HSE06 hybrid DFT gives the (10-10) surface plane of hafnium palladium silicide (HfPdSi) (space group P-62m) (slab thickness = 18.9 Å) a workfunction of 4.21 eV.

r2SCAN meta-GGA predicts that the (10-10) surface plane of Ti-Cu compound TiCu2 (space group P6/mmm) (slab thickness = 10.9 Å) has a mean nearest-neighbour distance of 2.457 Å, a film thickness t from the outermost nuclear positions of 9.688 Å and a separation of the closest pair of atoms of 2.420 Å.

MACE-MPA-0 (machine-learned potential) predicts that a neutral O vacancy in Ba2ZnReO6 (space group Fm-3m) (40-atom cell, from the pure elements) has a defect formation energy of 4.66 eV.

DFT (PBEsol) predicts that the (100) surface of TaFe2Pt (space group I-4m2) (5.6 Å film) has an E_surf of 2.98 J/m^2.

HISS+SOC predicts that the (100) surface plane of Ru-Rh-Pt compound RuRh2Pt (space group I4/mmm) (slab thickness = 9.5 Å) has a calculated electronic band gap of 0.00 eV.

DFT (PBEsol) predicts that TiNb (space group P4/mmm) has an average DOS within approximately ±0.2 eV of the Fermi level of 1.540 states/eV per atom and a mean carrier speed at the Fermi energy of 4.139 10⁵ m/s.

DFT-LDA predicts that HfTi2TaS2Te5Se (space group Pm) (remark: doubtful: it includes the strain energy of another functional's geometry) has an E_f of -0.88 eV per atom.

HSE06 hybrid DFT gives titanium cobalt selenide (Ti6CoSe2) (space group P31m) an average DOS within approximately ±0.4 eV of the Fermi level of 0.493 states/eV per atom.

r2SCAN+D3(BJ) gives the point defect V_In^{0} (next to 2 As, 1 P and 1 Sb) in ordered InP0.6As0.2Sb0.2 (space group Cm) (30-atom supercell, elemental reference states) a defect formation energy of 2.64 eV.

r2SCAN+rVV10 predicts that copper silver tin antimonide (CuAg2Sn3Sb3) (space group R3) has an E_f of 0.14 eV per atom.

DFT-LDA gives the (11-20) surface plane of tantalum niobium vanadium nitride (Ta2NbVN4) (space group P-6m2) (slab thickness = 7.2 Å) (remark: doubtful: it includes the strain energy of another functional's geometry) an E_surf of 3.61 J/m^2.

HSE06 hybrid DFT gives the point defect Cs_Ba (14-fold site) in Ba-Ag compound Ba3Ag2 (space group R-3) (1-in-18 replacement) an average DOS within approximately ±0.4 eV of the Fermi level of 0.838 states/eV per atom.

HSE06 hybrid DFT predicts that Ba2ZnNAs (010) (space group P2_1/m) (slab thickness = 4.1 Å) has a CBM depth below vacuum of 1.25 eV.

r2SCAN+SOC predicts that the (11-20) surface plane of lanthanum bismuth sulfide (La3Bi2S) (space group P-3m1) (slab thickness = 8.9 Å) (remark: doubtful: it includes the strain energy of another functional's geometry) has an E_surf of 0.87 J/m^2.

HSE06 hybrid DFT gives lanthanum tantalate (001) (space group I4_1/a) (slab thickness = 11.5 Å) a calculated electronic band gap of 5.97 eV.

DFT-LDA predicts that the (11-20) surface plane of Be-Hf compound Be2Hf (space group P6/mmm) (slab thickness = 5.7 Å) has an average DOS within approximately ±0.2 eV of the Fermi level of 0.912 states/eV per atom.

r2SCAN+D3(BJ)+SOC predicts that the point defect Bi_Pt in moncheite (platinum ditelluride) (1-in-9 replacement) (remark: doubtful: it includes the strain energy of another functional's geometry) has a ΔE_sub of 1.97 eV.

r2SCAN meta-GGA gives a 2D form of ordered InTe0.5Se0.5 (space group P6_3mc) (2-layer slab) (remark: doubtful) an E_vac − E_VBM of 5.86 eV.

HSE06 hybrid DFT predicts that the point defect V_Mg^{0} (6-fold site) in Mg-Pd compound Mg2Pd (space group I4_1/amd) (magnesium-rich, 48 atoms/cell) (remark: doubtful: it includes the strain energy of another functional's geometry) has a defect formation energy of 1.68 eV.

DFT (PBEsol) predicts that the Ti-Nb-Zn compound TiNb2Zn6 (space group P6/mmm) has a V/N of 14.9 A^3/atom.

r2SCAN+rVV10 gives SrLaTeSe (11-20) (space group R3m) (slab thickness = 8.8 Å) an E_surf of 0.91 J/m^2.

r2SCAN meta-GGA gives the point defect Pd_Pt in Rh-Pt-Al compound RhPt3Al4 (space group R3) (1-in-12 replacement) a ΔE_sub of 0.29 eV.

DFT (PBEsol) gives Ti8Al2CN3O2 (space group Cm) an average DOS within approximately ±0.4 eV of the Fermi level of 0.387 states/eV per atom and a formation energy referenced to the P-6m2 phases of Ti4AlC2O and Ti4AlN2O of -12.79 meV atom⁻¹.

DFT (PBEsol) predicts that a vanadium atom occupying a silicon lattice site in B20 nickel monosilicide (1-in-16 replacement) has an average DOS within approximately ±0.4 eV of the Fermi level of 0.470 states/eV per atom.